Calculated properties

* SrTiO3(110) [Pm-3m]/La3TaO7(001) [Cmcm] interface: r²SCAN+rVV10 work per unit area to separate the interface into two free surfaces 1.21 J/m^2, d_min (film–substrate) 2.09 Å, interface dipole potential step ΔV -0.216 eV
* MgMoO4(010) [C2/m]/BiVO4(110) [C2/c] interface, coincidence cell 2: r²SCAN+rVV10 work per unit area to separate the interface into two free surfaces 0.391 J/m^2, d_min (film–substrate) 2.08 Å, interface dipole potential step ΔV 0.571 eV
* Hf5Ge3(10-10) [P63/mcm]/Cu(110) [Fm-3m] interface, coincidence cell 3: r²SCAN+rVV10 work per unit area to separate the interface into two free surfaces 3.58 J/m^2, d_min (film–substrate) 2.51 Å, contact potential difference -0.407 eV
* Pt(111) coating on YF3(010): r²SCAN+rVV10 (remark: this method failed a lab check: a work of adhesion's change between two substrates) reversible work per unit area to separate the interface into two free surfaces 0.450 J/m^2, adhesion work (no more than twice the surface energy of the metal) 0.450 J/m^2
* PtSb(10-10) [P63/mmc]/AuSn(10-10) [P63/mmc] interface: r²SCAN+rVV10 work per unit area to separate the interface into two free surfaces 1.72 J/m^2, d_min (film–substrate) 2.76 Å, contact potential difference 0.316 eV
* PbSb2S4 in bilayer form: r²SCAN+rVV10 (remark: this method failed a lab check: work of separation) energy per unit area required to separate the layers 0.286 J/m^2
* SrBi2O4(100) [C2/m]/Na2O(110) [Fm-3m] interface: r²SCAN+rVV10 work per unit area to separate the interface into two free surfaces 0.378 J/m^2, d_min (film–substrate) 2.43 Å, interface dipole potential step ΔV 0.405 eV
* Ca4Sb2O(001) [I4/mmm]/PbSe(100) [Fm-3m] interface: r²SCAN+rVV10 work per unit area to separate the interface into two free surfaces 0.615 J/m^2, d_min (film–substrate) 2.92 Å, interface dipole potential step ΔV -0.220 eV
* Pd(111) coating on La2SiO5(100): r²SCAN+rVV10 (remark: this method failed a lab check: a work of adhesion's change between two substrates) reversible work per unit area to separate the interface into two free surfaces 1.14 J/m^2, adhesion work (no more than twice the surface energy of the metal) 1.14 J/m^2, θc 114 degrees
* Ca3VN3(001) [Cmcm]/GaAs(110) [F-43m] interface: r²SCAN+rVV10 work per unit area to separate the interface into two free surfaces 1.31 J/m^2, d_min (film–substrate) 2.02 Å, interface dipole potential step ΔV -1.68 eV
* Ba(110) coating on N-terminated Ta2N(−12−11): r²SCAN+rVV10 reversible work per unit area to separate the interface into two free surfaces 1.59 J/m^2, adhesion work (no more than twice the surface energy of the metal) 0.798 J/m^2, θc 0 degrees, interlayer distance at the interface 1.79 Å
* R-3m RbTbSe2(11-20) on Pm-3m BaSnO3(100): r²SCAN+rVV10 work per unit area to separate the interface into two free surfaces 1.16 J/m^2, d_min (film–substrate) 2.24 Å, interface dipole potential step ΔV 0.00412 eV